DFT results

According to GFN1-xTB (tight binding), TaNb2WS8 [P-6m2] (remark: doubtful: it relaxed to a cell whose proportions differ from the given one's by over 8%; without LO-TO splitting) has a top zone-centre optical mode of 435 cm^-1.
According to PBEsol, quadruple perovskite YCr<sub>4</sub>Cu<sub>3</sub>O<sub>12</sub> (remark: without LO-TO splitting) has a top zone-centre optical mode of 597 cm^-1.
At the rVV10 level, C2H4Sb4 [P21/c] (remark: without LO-TO splitting) shows a top zone-centre optical mode of 1835 cm^-1.
According to HSE06+D3(BJ), C<sub>4</sub>H<sub>10</sub>O [P1] (at 3 gigapascals) (remark: without LO-TO splitting) has a top zone-centre optical mode of 3447 cm^-1.
According to PET-OMAD-S (machine-learned potential), PbSi<sub>3</sub>CGe<sub>3</sub> [P3m1] (remark: without LO-TO splitting) has a top zone-centre optical mode of 711 cm^-1.
At the r2SCAN level, In<sub>3</sub>GeBi [P2<sub>1</sub>/m] (remark: without LO-TO splitting) shows a top zone-centre optical mode of 157 cm^-1.
At the PET-OMat-S (machine-learned potential) level, ScNbRu [Pmmm] (remark: without LO-TO splitting) shows a top zone-centre optical mode of 304 cm^-1.
According to LDA, InBSb<sub>2</sub> [R3m] (remark: without LO-TO splitting) has a top zone-centre optical mode of 531 cm^-1.
At the PET-OMat-S (machine-learned potential) level, Fe<sub>3</sub>Al<sub>3</sub>Si [R-3m] (remark: without LO-TO splitting) shows a top zone-centre optical mode of 455 cm^-1.
According to SevenNet-0 (machine-learned potential), TiWCo9Cu [R3m] (remark: without LO-TO splitting) has a top zone-centre optical mode of 293 cm^-1.
According to PET-MAD-S 1.6 (machine-learned potential), Sr5Ag [P4/mmm] (remark: without LO-TO splitting) has a top zone-centre optical mode of 109 cm^-1.
According to EAM (force field), Fe<sub>3</sub>CoPdNi [P4mm] (remark: doubtful: it relaxed to a cell whose proportions differ from the given one's by over 8%; without LO-TO splitting) has a top zone-centre optical mode of 274 cm^-1.
At the PET-OMAD-S (machine-learned potential) level, Pd<sub>4</sub>Ge [P4/nbm] (remark: without LO-TO splitting) shows a top zone-centre optical mode of 263 cm^-1.
According to r2SCAN, NiSi<sub>2</sub> [Fm-3m] (remark: without LO-TO splitting) has a top zone-centre optical mode of 332 cm^-1.
At the PET-MAD-S 1.6 (machine-learned potential) level, Na<sub>5</sub>HF<sub>4</sub> [C2/m] (remark: without LO-TO splitting) shows a top zone-centre optical mode of 831 cm^-1.
At the HSE06 level, ZrHf<sub>2</sub>S [Cmcm] (remark: without LO-TO splitting) shows a top zone-centre optical mode of 294 cm^-1.
According to PBEsol, InCo4NiSe8 [F-43m] (remark: without LO-TO splitting) has a top zone-centre optical mode of 287 cm^-1.
According to SevenNet-l3i5 (machine-learned potential), Ba<sub>3</sub>Tb<sub>2</sub>O<sub>5</sub>Cl<sub>2</sub> [I4/mmm] (remark: without LO-TO splitting) has a top zone-centre optical mode of 669 cm^-1.
According to PET-OMat-S (machine-learned potential), MgMn7S4Se4 [P3m1] (remark: not the ground state; without LO-TO splitting) has a top zone-centre optical mode of 314 cm^-1.
At the r2SCAN level, UV2 [Fd-3m] (+4.5% uniaxial strain along [001]) (remark: without LO-TO splitting) shows a top zone-centre optical mode of 318 cm^-1.
According to PBEsol, Cs<sub>2</sub>YScTe<sub>4</sub> [P-3m1] (remark: without LO-TO splitting) has a top zone-centre optical mode of 224 cm^-1.
According to PBEsol, RbCaRhF6 [F-43m] (remark: without LO-TO splitting) has a top zone-centre optical mode of 563 cm^-1.
At the EAM (force field) level, Pd4Cu5 [Immm] (remark: without LO-TO splitting) shows a top zone-centre optical mode of 220 cm^-1.
According to PET-MAD-S 1.6 (machine-learned potential), Hf<sub>2</sub>PdAs<sub>4</sub> [P-4m2] (remark: without LO-TO splitting) has a top zone-centre optical mode of 231 cm^-1.